Calculations on MgMnTe2 (space group P-3m1) with DFT (LDA) (remark: not the ground state) yield a ΔHf of -0.35 eV atom⁻¹.

With DFT-PBE, we obtain for Pb2LaNbO6 (space group P4/mmm) (remark: doubtful: it includes the strain energy of another functional's geometry) a ΔHf of -2.00 eV atom⁻¹.

With DFT-PBEsol, we obtain for Sn2HfTiO6 (space group I4mm) a ΔHf of -2.42 eV atom⁻¹.

Calculations on Ta2Nb2CN3 (space group P4/mmm) with PET-OMat-S (machine-learned potential) yield a ΔHf of -0.84 eV atom⁻¹.

Calculations on TiZr3O8 (space group Pmmm) with DFT-PBE (remark: doubtful: it includes the strain energy of another functional's geometry) yield a ΔHf of -3.20 eV atom⁻¹.

Calculations on Ni2TlAl (space group P4/mmm) with DFT-PBE yield a ΔHf of -0.01 eV atom⁻¹.

With DFT-PBEsol, we obtain for ScYN2 (space group C2/m) (remark: doubtful: it includes the strain energy of another functional's geometry) a ΔHf of -1.91 eV atom⁻¹.

Calculations on ScTiTaO6 (space group P4_2nm) with DFT-PBE yield a ΔHf of -3.13 eV atom⁻¹.

With SCAN, we obtain for MoVSe4 (space group Pc) (remark: doubtful: it includes the strain energy of another functional's geometry) a ΔHf of -0.37 eV atom⁻¹.

With DFT (r2SCAN), we obtain for orthorhombic perovskite SrHfO3 (space group Pnma) a ΔHf of -3.75 eV atom⁻¹. Measurements on it find a formation enthalpy of -426.26 kcal/mol, or -3.6969 eV/atom (298 K).

Calculations on B4N3P (space group Cm) with PET-OMat-S (machine-learned potential) yield a ΔHf of -0.58 eV atom⁻¹.

With DFT (r2SCAN), we obtain for ScInN2 (space group P4/mmm) a ΔHf of -1.03 eV atom⁻¹.

With PET-OMat-S (machine-learned potential), we obtain for AgCuIn2 (space group P4mm) (remark: doubtful: it includes the strain energy of another functional's geometry) a ΔHf of 0.08 eV atom⁻¹.

With PET-MAD-S 1.6 (machine-learned potential), we obtain for MgHgZnS3 (space group P3m1) a ΔHf of -0.79 eV atom⁻¹.

Calculations on TaVN2 (space group P4/mmm) with MACE-MPA-0 (machine-learned potential) (remark: not the ground state) yield a ΔHf of -1.00 eV atom⁻¹.

Calculations on GaY3N4 (space group P3m1) with PET-MAD-S 1.6+D3(BJ) (machine-learned potential) (remark: doubtful: it relaxed to a cell whose proportions differ from the given one's by over 8%) yield a ΔHf of -1.45 eV atom⁻¹.

Calculations on Bi2TiWO8 (space group C2) with MS2 (remark: doubtful: it includes the strain energy of another functional's geometry) yield a ΔHf of -2.00 eV atom⁻¹.

With PBE+D3(BJ), we obtain for Mo2S3Se (space group P-3m1) a ΔHf of -0.92 eV atom⁻¹.

Calculations on PtZn2 (space group Fm-3m) with DFT-PBE yield a ΔHf of -0.35 eV atom⁻¹.

With PBE+U, we obtain for SrCo2V2O8 (space group R-3) a ΔHf of -2.26 eV atom⁻¹.

Calculations on YGaPb (space group P-62m) with DFT-PBEsol yield a ΔHf of -0.42 eV atom⁻¹.

With DFT-PBE, we obtain for BaSnCO (space group P3m1) (remark: doubtful: it includes the strain energy of another functional's geometry) a ΔHf of -0.49 eV atom⁻¹.

Calculations on TiO2 (space group P4_2/nmc) with DFT (LDA) (remark: doubtful: it includes the strain energy of another functional's geometry) yield a ΔHf of -3.34 eV atom⁻¹. In experiments on TiO2 (phase not stated), the formation enthalpy is -912 kJ/mol (298 K).

With DFT-PBEsol, we obtain for CaIn2Si2 (space group P4mm) a ΔHf of 0.04 eV atom⁻¹.

Calculations on RuBC (space group P-6m2) with DFT-PBEsol (remark: doubtful: it includes the strain energy of another functional's geometry) yield a ΔHf of 0.56 eV atom⁻¹.

Calculations on Ba2SrTi3O9 (space group Amm2) with PW91 (remark: doubtful: it includes the strain energy of another functional's geometry) yield a ΔHf of -3.14 eV atom⁻¹.

With DFT-PBE, we obtain for Ta2NbN3 (space group P-6) a ΔHf of -1.23 eV atom⁻¹.

Calculations on FeNbAs2Cl2 (space group P-6m2) with PBE+D3(BJ) yield a ΔHf of -0.49 eV atom⁻¹.

With PBE+SOC, we obtain for In5GaPAs5 (space group Cm) (remark: doubtful: it includes the strain energy of another functional's geometry) a ΔHf of -0.23 eV atom⁻¹.

With MACE-MPA-0 (machine-learned potential), we obtain for PtNiGeSi (space group Pmn2_1) a ΔHf of -0.48 eV atom⁻¹.

Calculations on HfNb3N4 (space group R-3m) with PET-MAD-S 1.6 (machine-learned potential) yield a ΔHf of -1.34 eV atom⁻¹.

Calculations on InGaSb2 (space group Pmc21) with PET-OMat-S+D3(BJ) (machine-learned potential) yield a ΔHf of -0.05 eV atom⁻¹.